Simulation summary

r²SCAN gives the Cl-substituted Σ5 (310)[001] STGB (Al site) of CsCl-type NiAl (areal solute density 1.29 atoms/nm²) (remark: not checked against measurements) an E_seg (best site, relative to the matching site in bulk NiAl, negative if bound) of -2.09 eV.